Simulation summary

Q: What does DFT-PBEsol give for Sr3InO (Pm-3m)?
A: The average DOS within approximately ±0.4 eV of the Fermi level is 0.666 states/eV per atom.

Q: What does DFT-HSE06 give for the (10-10) surface plane of Nb2RhAl3 (P63/mmc) (thickness t = 13.5 Å)?
A: The E_vac − EF is 3.89 eV.